- Zr2TaWC4 in P63/mmc, dilute Cu solute: DFT-r2SCAN copper heat of solution 2.47 eV, enthalpy of solution of Cu at saturation 2.47 eV, change in supercell volume due to one Cu atom 9.7 Å3, excess of the dissolution enthalpy at saturation over its element-referenced value 0.00 eV
- titanium tritelluride (10-1) in P21/m: r²SCAN+D4 work function φ 4.52 eV
- La2CoHfO6 in P21/c: r²SCAN+U+rVV10 (remark: without LO-TO splitting) maximum zone-center phonon frequency (no LO-TO splitting) 701 cm^-1
- CaMgSiS4 in Pnma: DFT-r2SCAN net magnetic moment μ 0.00 μ_B/atom
- MgAl2MoTe2S4 in R3m: r²SCAN+rVV10 mass per unit volume 4.16 g/cc, energy above the convex hull of competing phases 37 meV per atom, cohesive energy 4.29 eV per atom
- AcAl4 in I4/mmm: DFT-r2SCAN bulk modulus B0 69 GPa
- RePt3 (0001) in R-3m, sites: 2: RPA, on RPBE's structures adsorption energy of CO in the random phase approximation -0.94 eV
- Y2MgTe4 in R-3m: G0W0 with spin-orbit coupling calculated bandgap 2.07 eV
- CdBeS2 in Pna21: G0W0 with spin-orbit coupling calculated bandgap 4.06 eV
- Ti7Al13 in Pmmm: DFT-r2SCAN mass per unit volume 3.61 g/cc, energy above the convex hull of competing phases 13 meV per atom, cohesive energy 4.43 eV per atom, Fermi-level density of states 0.37 per eV per atom
- Zn12Sn5Si7N24 in C2: DFT-r2SCAN bulk modulus B0 185 GPa
- ScZr2V3N3 in Pmm2: DFT-r2SCAN cell volume per atom 12.8 Å³ per atom
- Fe4Co5Ge2 in P-4m2: DFT-r2SCAN cell volume per atom 12.1 Å³ per atom
- Y3GeC (001) in Pnma: DFT-PBEsol work function φ 2.39 eV
- K2PaSbO6 in Fm-3m: DFT-HSE06 calculated bandgap 5.02 eV
- RbCdAs in P213: DFT-r2SCAN cell volume per atom 32.2 Å³ per atom
- GeO(SeO4) in C2/c: HSE06 with spin-orbit coupling where it matters, over all directions electron band mass 0.43 mₑ
- delafossite YCuO2 in R-3m: optB86b-vdW net magnetic moment μ 0.00 μ_B/atom
- Au2GaAl3 in Pn-3m: DFT-r2SCAN cell volume per atom 18.2 Å³ per atom
- La2Te2S in R-3m: HSE06+D3 calculated Eg^dir 1.51 eV, calculated band gap including spin-orbit coupling 1.16 eV, mass per unit volume 5.69 g/cc, energy above the convex hull of competing phases 298 meV per atom
- InSnS2Cl in Pnma: the study of doping limits (r²SCAN+rVV10, against HSE06's band edges) upper limit of the Fermi level under n-type doping, measured down from the CBM 1.52 eV
- Y2Ru3Ga in R-3m: DFT-r2SCAN bulk modulus B0 145 GPa
- Zr12Si8SeS3 in P-1: DFT-r2SCAN mass per unit volume 5.76 g/cc, energy above the convex hull of competing phases 40 meV per atom, cohesive energy 6.08 eV per atom, Fermi-level density of states 0.31 per eV per atom
- Lu2MgPtO6 in P21/c: DFT-r2SCAN E_f -2.74 eV per atom